## thortveitite-type In2Ge2O7 (C2/m, monoclinic), Ni_In defect, on 1 of 6 sublattice sites
r2SCAN+rVV10 results
net μ_spin per cell: 3 μB
largest atomic spin magnetic moment: 2.038 μB

## rhombohedral Cd3HgZn3Te7 (R3m, rhombohedral), vanadium substitutional on Zn (site 1 of 3), on 1 of 9 sublattice sites
DFT-PBEsol results
remark: doubtful: the moment doesn't fit the electron count, so bands are partly filled on this k-mesh
net μ_spin per cell: 2.778 μB
largest atomic spin magnetic moment: 2.422 μB

## monoclinic Cs2NaLi3As2 (Pm, monoclinic), Hg_Na defect, on 1 of 4 sublattice sites
DFT-PBEsol results
remark: doubtful
net μ_spin per cell: 0.248 μB
largest atomic spin magnetic moment: 0.027 μB

## orthorhombic KSn2I5 (Fmmm, orthorhombic), Al_Sn defect, on 1 of 8 sublattice sites
LAK results
net μ_spin per cell: 1 μB
largest atomic spin magnetic moment: 0.239 μB

## monoclinic Na3VF6, Mg_V defect, on 1 of 4 sublattice sites
DFT (r2SCAN) results
net μ_spin per cell: 5 μB
largest atomic spin magnetic moment: 1.435 μB

## 2H-MoTe2 (P63/mmc), Ag substituting for Mo, 1 in 8
HISS results
remark: doubtful
net μ_spin per cell: 0.500 μB
largest atomic spin magnetic moment: 1.445 μB

## monoclinic Cs2AgNbSe4 (C2/c, monoclinic), Sb_Se defect, on 1 of 16 sublattice sites
DFT-PBEsol results
net μ_spin per cell: 1 μB
largest atomic spin magnetic moment: 0.282 μB

## rhombohedral Sc2In3N5 (R3m, rhombohedral), V_Sc (q = 0) defect (site 2 of 2), 30-atom supercell
DFT (r2SCAN) results
net μ_spin per cell: 3 μB
largest atomic spin magnetic moment: 0.732 μB